Computed values

1. ZnCaSrS3 (Cmcm, #63): DFT-PBEsol median optical transition energy 5.867 eV